Calculated properties

According to r2SCAN+rVV10, an isolated Al atom adsorbed on the bare Ta termination of θ-TaN(0001) (prior to any reaction with the substrate) (remark: this method missed its lab check; the program warned about an electronic state; the slab's magnetism may be an artefact) has an Eb = E_slab + E_atom − E_slab+atom of 4.18 eV.
At the HSE06 level, interstitial H near the interface of Si3N4 on Si(001) (2.1 Å into the Si from interface 1, bonded to 1 Si at charge +1, bonded to 1 Si at charge -1) (remark: one site in one model; its depth differs with its charge; this method missed its lab check) shows an E(+1/0) − EV, with EV of Si of 0.65 eV, a CTL (+1/0) depth below the Si CBM of 0.48 eV, a Fermi level above the amorphous Si3N4 VBM at which charge states +1 and 0 have equal formation energy of 2.17 eV and a depth of the (+1/0) defect level below the conduction band edge of amorphous Si3N4 of 2.27 eV.
According to r2SCAN, a Zn atom (neighbours O at 1.97, 2.03 and 2.30 Å; H at 1.56 Å; nearest metal Zn at 2.70 Å; 1.56 Å from the defect) at interstitial H (charge -1; as H on metal; nearest metals Zn at 1.6 Å, Zn at 2.7 Å, Zn at 2.8 Å, Zn at 3.0 Å and Zn at 3.2 Å) in non-crystalline Ga-Zn oxide of metal composition Ga:Zn = 1:5 (remark: such values missed their lab check; a learned potential made the glass; usually not the lowest form at this charge; includes a lasting rearrangement of the glass) has a QCC C_Q for Zn-67 of -34.0 MHz and an EFG asymmetry parameter η of 0.79.
At the ωB97M-V/C-PCM//B3LYP-D4 with no outer waters and a literature proton hydration energy level, the aqueous-phase deprotonation [In(H2O)6]³⁺ → [In(OH)(H2O)5]²⁺ + H⁺ (remark: the same calculation in ωB97M-V/SMD missed its lab check) shows a negative base-10 logarithm of the acid dissociation constant at 25 °C of -9.0.
According to HSE06 on r2SCAN geometries, a Ga atom (bonded to 4 O; 3.10 Å from the defect) at interstitial H (charge -1; as H on metal; nearest metals In at 1.9 Å, Zn at 1.9 Å, In at 2.3 Å, Ga at 3.1 Å and In at 3.3 Å) in low-density a-InGaZnO4 model with ρ = 4.75 g·cm⁻³ (remark: such values missed their lab check; a learned potential made the glass; usually not the lowest form at this charge; includes a lasting rearrangement of the glass) has a C_Q(⁷¹Ga) of 24.0 MHz.
According to harmonic transition-state theory on optB88-vdW//rev-vdW-DF2, the reaction cyclo[CCHCH(O)CHCHCH]* → CHCCHCHCHCHO* on Ru(0001) (remark: the same calculation in rev-vdW-DF2 missed its lab check on barriers) has a log10 kf(200 °C) in s⁻¹ of 5.3, a log10 kf(300 °C) in s⁻¹ of 6.8, a log10 kf(400 °C) in s⁻¹ of 7.9 and a log10 of the reverse rate constant in s⁻¹ at 300 °C of 0.6.
At the transition-state theory on rev-vdW-DF2//r2SCAN+rVV10 level, tetrakis(dimethylamido)hafnium adsorbed on β-phase Si3N4(0001) covered by 6.0 OH and 6.0 NH per nm² (A = 1.50 nm², P = 10 Pa) (remark: not checked against measurements; the slab has a lower form) shows a log10 of the equilibrium site occupancy (fraction of sites) by the intact molecule at 250 °C, neglecting reactions of -9.1.
At the r2SCAN level, an In atom (bonded to 5 O; to 6 O without the defect; 2.66 Å from the defect) at an O vacancy (charge 0; the missing O was bonded to 3 In and 1 Zn; nearest metals In at 2.0 Å, In at 2.0 Å, In at 2.7 Å, Zn at 2.7 Å and Zn at 2.9 Å) in non-crystalline In-Zn oxide of metal composition In:Zn = 1:3 (remark: not checked against measurements; a learned potential made the glass; it may ionize in a larger cell; with the core hole its sign may differ) shows an initial-state indium 1s core-electron binding energy minus its mean value in the film without defects of 0.16 eV and an initial-state contribution to the In 1s binding energy shift, referenced to the same atom with no defect present of 0.10 eV.
At the PBE0-D3(BJ) level, the gas-phase reaction GaMe2(NEt2) → GaMe(NEt2) + Me (remark: not checked against measurements) shows an enthalpy of bond dissociation at 298 K of 311.6 kJ/mol and a reaction entropy change at 298 K, 1 bar of 160 J/(mol K).
At the CCSD(T)//ωB97X-D3(BJ) level, the gas-phase dissociative electron attachment e⁻ + Ru(Me-amd) → Ru⁻ + Me-amd (Me-amd: N,N'-dimethylacetamidinato) (remark: not checked against measurements; a ground state's spin is unsure; an atom's spin-orbit lowering may be too small) shows a thermochemical threshold at 0 K of 1.87 eV.
According to harmonic transition-state theory on optB88-vdW//rev-vdW-DF2, the reaction cyclo[C(CC)CCHCHCHCH]* → cyclo[CCCHCHCHCH]* + C2* on Mo(111) (remark: the same calculation in rev-vdW-DF2 missed its lab check on barriers) has a log10 kf(200 °C) in s⁻¹ of 5.3, a log10 kf(300 °C) in s⁻¹ of 6.7, a log10 kf(400 °C) in s⁻¹ of 7.7 and a common logarithm of the rate constant of the back reaction in s⁻¹ per site, at 300 °C and unit coverages of 1.9.
According to LAK on r2SCAN geometries, an O atom (neighbours Ga at 1.84 Å (which has 4 O), In at 2.05 Å (3 O), In at 2.19 Å (5 O); 1.9 Å from the defect) at an O vacancy holding one H (charge 0; as H on metal; the missing O was bonded to 3 In and 1 Ga; nearest metals In at 1.6 Å, Ga at 2.2 Å, In at 2.3 Å, In at 3.3 Å and Ga at 3.6 Å) in non-crystalline In-Ga oxide of metal composition In:Ga = 1:1 (remark: a learned potential made the glass; this form is never the stable one in HSE06) has a s contribution to the local spin moment in the PAW sphere of 0.004 electrons and a p component of the local spin magnetization in the PAW sphere of 0.075 electrons.